alpha-cristobalite SiO2 (101) surface carrying 4.9 × 10¹⁴ single silanols/cm², band of the O-H stretch of weakly hydrogen-bonded OH bonded to Si (the lower in wavenumber of 2 such; 2 modes per cell) at the reacting site before the step O-H* + SiMe3(NMe2) → O-SiMe3* + HNMe2, in-plane cell area of 1.6 nm² by r2SCAN+rVV10 -> mean length of the stretching bonds 0.968 Å, Cartesian force constant between the bond's two atoms (along the bond) 47.1 eV/Å², hydrogen-bond length from H to O 2.30 Å